When Ge₅SnN₈ (space group Pm) (-1% biaxial strain in the (100) plane) is calculated with PET-OMat-S (machine-learned potential), the E_strain is 2.320 meV/atom and the average in-plane stress (tensile positive) is -2.796 GPa.